Simulation summary

a 5-atom Fe cluster on a free monolayer of MoS2, with one top S in 16 missing, lowest form found, unreacted with the surface / rev-vdW-DF2 (remark: the same calculation in r2SCAN+rVV10 missed its lab check) / energy per atom relative to the bulk metal: 1.44 eV / binding energy per atom against free atoms (positive if bound): 3.60 eV
Zn2 supported on trimethylsilylated α-cristobalite SiO₂(101) with OSiMe3 and OH surface densities of 2.4 and 2.4 nm⁻², respectively, lowest-energy structure found, unreacted with the surface / DFT (PBEsol) (remark: the same calculation in r2SCAN+rVV10 missed its lab check; may include a change of the surface itself; an atom lies within the surface; a cluster changed between flat and heaped in this method; the flat form isn't level) / energy per atom relative to the bulk metal: 1.43 eV / binding energy per atom against free atoms (positive if bound): 0.15 eV
cluster of 6 Nb atoms on the bare GaN(101̄0) surface, lowest-energy structure found, unreacted with the surface / r²SCAN+rVV10 (remark: this method missed its lab check; a larger cell may hold a lower, longer shape; rests on an intact structure that is metastable against reacting with the surface; the program warned about an electronic state; the flat form isn't level) / energy per atom relative to the bulk metal: 1.41 eV / binding energy per atom against free atoms (positive if bound): 5.35 eV / energy to split into adsorbed clusters of 4 and 2 atoms: 1.55 eV / energy to split into adsorbed clusters of 3 and 3 atoms: 1.49 eV
a 2-atom W cluster on bare IrO2(110), lowest form found, unreacted with the surface / DFT (PBEsol) (remark: the same calculation in r2SCAN+rVV10 missed its lab check; the thin slab distorts) / energy per atom relative to the bulk metal: 1.25 eV / binding energy per atom against free atoms (positive if bound): 7.89 eV
cluster of 5 Pd atoms on Al(111), lowest-energy structure found, unreacted with the surface / r²SCAN+rVV10 (remark: this method missed its lab check; a larger cell may hold a lower, longer shape; rests on an intact structure that is metastable against reacting with the surface; this method wrongly makes the bulk metal magnetic) / energy per atom relative to the bulk metal: -0.37 eV
a 2-atom Pd cluster on bare NiAl(110), lowest form found, unreacted with the surface / r²SCAN+rVV10 (remark: this method missed its lab check; this method wrongly makes the bulk metal magnetic) / energy per atom relative to the bulk metal: 0.17 eV
Nb_3/ML-WS₂ (ML = monolayer), lowest-energy structure found, unreacted with the surface / r²SCAN+rVV10 (remark: this method missed its lab check) / energy per atom relative to the bulk metal: 3.01 eV / binding energy per atom against free atoms (positive if bound): 3.75 eV
cluster of 5 Re atoms on the bare monoclinic HfO₂(1̄11) surface, lowest-energy structure found, unreacted with the surface / rev-vdW-DF2 (remark: the same calculation in r2SCAN+rVV10 missed its lab check) / energy per atom relative to the bulk metal: 2.73 eV / binding energy per atom against free atoms (positive if bound): 5.35 eV
5-atom palladium cluster supported on monolayer HfS₂ in the 1T phase, lowest-energy structure found, unreacted with the surface / r²SCAN+rVV10 (remark: this method missed its lab check; this method wrongly makes the bulk metal magnetic) / energy per atom relative to the bulk metal: 0.99 eV